Simulation summary

1. amorphous HfO2 with 6.7 OH per nm², reaction Hf(NMe2)4 → HfC8H24N4(H)* (in which the surface's O-H bond parts, with what it took from the surface in brackets; Hf(NMe2)4 = tetrakis(dimethylamido)hafnium) at a full inhibitor layer of p-toluidine (bound by toluidine + OH* → C7H8N* + H2O; 4.2 per nm²), 1.19 nm² cell: r2SCAN+rVV10 (remark: one patch of a glass that a learned potential made) dTS(N–H), reacting atoms 1.24 Å, dTS(O–H), reacting atoms 1.35 Å